First-principles data

Compound & Space group & Case & Method & Computed band gap [eV] \\
\hline
trigonal V$_{4}$Cr$_{2}$Mn$_{3}$ & No. 164 & (10$\bar{1}$1) facet, 12.6 Å thick film & HSE06 & 0.00 \\
YAgS2 & P3m1 & (11-20) surface, 4.0 Å film & HSE06 & 3.23 \\